- brookite titanium(IV) oxide(010) surface, 4.6 Å film: r2SCAN ionization potential (IP) 8.44 eV; vs experiment: TiO2 (phase not stated): ionisation energy = 7.3 eV
- SnNi2La2 (P4/mbm), neutral La vacancy defect, 30-atom cell, from the pure elements: MS-B86bl (remark: doubtful: it includes the strain energy of another functional's geometry) E_form 3.64 eV
- SnCsFBr2 (P-1): HSE06 calculated maximum gap around the Fermi energy 3.627 eV, calculated gap between the highest occupied and lowest unoccupied levels 3.627 eV
- Co2NbMg(110) surface (Fm-3m), 6.3 Å film: r²SCAN+rVV10 surface energy 2.39 J m⁻²